Calculations on ordered Sc0.25Ga0.25Al0.5N (P4mm, No. 99) (+2% uniaxial deformation along [001]) with PET-MAD-S 1.6 (machine-learned potential) yield a cell volume per atom of 9 Å^3/atom.